Computed values

r2SCAN run on ZrCuAu2 (Pmmn, #59) finished: distance between the nearest copper and gold atoms = 2.77 Å, distance between the nearest zirconium and gold atoms = 2.79 Å